First-principles data

With r²SCAN, we obtain for HfTi3O8 (I-42m) (remark: doubtful) an electron effective mass of 1.32 m₀.
Calculations on Ca2Y2CAs2 (No. 187) with LDA yield a density of states within about 0.4 eV of the Fermi energy of 0.186 states/eV per atom.
With GGA-PBE, we obtain for ScAlBr2Cl4 (No. 2) an avg. distance from Br to its 2 NNs of 2.586 Å.
Calculations on WMo3N4 (No. 187) with rev-vdW-DF2 yield a density of states within about 0.4 eV of the Fermi energy of 0.426 states/eV per atom.
With LDA, we obtain for the (001) surface of ScGaO3 (Pnma) (5.0 Å film) a calculated direct band gap of 2.846 eV.
Calculations on the (001) surface of TiNiSi2 (Pmmn) (14.5 Å film) with PW91 (remark: doubtful: it includes the strain energy of another functional's geometry) yield an E_surf of 1.13 J m⁻².
Calculations on Si2GeSn (No. 156) with HSE yield a calculated direct band gap of 0.156 eV.
Calculations on Sn4SiGe3O16 (No. 71) with GGA-PBEsol yield a bulk modulus B of 218 GPa.
With GGA-PBE, we obtain for Sb substituting for Te in rock-salt PbTe (Fm-3m) (1 in 16) (remark: doubtful) an energy of substitution of 1.25 eV.
With GGA-PBE, we obtain for the (010) face of Ca3Au (No. 62) (9.7 Å thick film) an E_surf of 0.73 J m⁻².
Calculations on the point defect In_Nb× in InNbO4 (indium niobate) (No. 13) (simulation box of 24 atoms) with r²SCAN yield a mean outward displacement of first-shell atoms from the defect site of 0.132 Å and a maximum atomic displacement in the host lattice of 0.180 Å.
Calculations on the (010) face of HfVO4 (No. 65) (6.6 Å thick film) with HSEsol yield a magnetic moment of 0.17 μB/atom.